trigonal Ca1 O6 Pt1 Te1 (P312, No. 149), temperature: 300
functional: Boltzmann equation in PET-MAD, on a structure that the potential relaxed and DFT didn't
average κL at room temperature (MLIP, BTE): 12.55 W/m·K
MLIP-BTE lattice thermal conductivity κL in the best-conducting direction at room temperature: 16.55 W/m·K
lowest directional lattice thermal conductivity at room temperature from the Boltzmann transport equation with a machine-learning interatomic potential: 4.56 W/m·K
ratio of κL along the most conductive direction to that along the least conductive at room temperature (Boltzmann transport, ML interatomic potential): 3.63
average isotopically pure lattice thermal conductivity at room temperature (BTE, machine-learning potential): 12.76 W/m·K
mean ratio of phonon linewidth to phonon frequency at room temperature from the Boltzmann equation with MLIP force constants: 0.76 %

K2Ba4Sn7Sb2O24 (P-1)
functional: DFT (r2SCAN)
total magnetic moment per atom: 0.0 Bohr magnetons per atom

orthorhombic B2 Rh2 Sr1 (Fddd, No. 70), spin-orbit: if heavy
functional: linear response in r²SCAN
λe-ph: 0.20

K5Co8S10 (P1)
functional: DFT (r2SCAN)
ρ: 3.39 g/cc
ΔE vs. competing phases: 17 meV per atom
cohesive energy of the solid: 3.92 eV per atom

triclinic Cu1 O7 Pt2 Ti1 (P-1, No. 2)
functional: r²SCAN+U
ρ: 8.59 g/cc
ΔE vs. competing phases: 49 meV per atom

tetragonal Bi1 Hf1 O4 Sr1 (I4mm, No. 107), (100) facet
functional: DFT (r2SCAN)
electron work function: 3.4 eV

triclinic As1 Au1 I1 (P-1, No. 2)
functional: r²SCAN+rVV10
total magnetic moment per atom: 0.0 Bohr magnetons per atom

Ag2SeS (P-4m2)
functional: r²SCAN+rVV10
degree of current spin polarization (negative when minority-spin dominated): 0.00 %
r.m.s. velocity on the Fermi surface: 4.54 10⁵ m/s
minimum plasma frequency over all directions: 3.78 eV
ρ × λ: 12.5 10⁻¹⁶ Ω m²
minimum ρλ over the transport axes: 11.2 10⁻¹⁶ Ω m²
ρ × λ (worst-case axis): 16.5 10⁻¹⁶ Ω m²